## cubic LiPdAl₂ in Fm3̄m, #225
DFT (LDA) results
lowest optical phonon at the zone centre (negative if imaginary): 201.1 cm⁻¹